DFT results

Compound	Functional	Result
carbon jump along the Si²⁺–O–Si⁴⁺ bridge at a rough interface between Si(001) and SiO2 (across 26, Si–O–Si angle of 159°)	r2SCAN (CP2K, on a learned potential's structure)	defect formation energy relative to the atom in c-Si 4.07 eV; E_final − E_initial for the jump 0.397 eV; energy barrier for the hop 0.397 eV
Si migration along the Si⁰–Si²⁺–O path at the Si(001)/SiO2 interface (model A, entry 38, Si–Si = 2.34 Å, ∠Si–O–Si = 143°)	HSE06 (CP2K, on relaxed structures)	defect formation energy relative to the atom in c-Si 4.25 eV; E_final − E_initial for the jump 0.273 eV
Pb jump between two O neighbors of Si⁴⁺ in Si(001)/SiO2 interface model A (site 7, Si-O-Si bond angles of 131° and 134°)	PET-MAD (a learned potential)	defect formation energy relative to the atom in c-Si 3.17 eV; E_final − E_initial for the jump -1.61 eV
Ge hopping along Si⁰-Si²⁺-O at a Si(001)/SiO2 interface, model B (entry 12: Si-Si 2.34 Å, Si-O-Si 138°) at -5.0% strain	PET-MAD (a learned potential)	defect formation energy relative to the atom in c-Si 3.18 eV; E_final − E_initial for the jump 0.297 eV
P hopping along Si⁰-Si²⁺-O at a thick Si(001)/SiO2 interface, model C (entry 30: Si-Si 2.33 Å, Si-O-Si 141°)	PET-MAD (a learned potential)	defect formation energy relative to the atom in c-Si 2.90 eV; E_final − E_initial for the jump 0.638 eV
interfacial O-Si⁴⁺-O hop of As in Si(111)/SiO2 (model D, site 38, θ(Si-O-Si) = 156°, 155°)	PET-MAD (a learned potential)	defect formation energy relative to the atom in c-Si 4.59 eV; E_final − E_initial for the jump -0.174 eV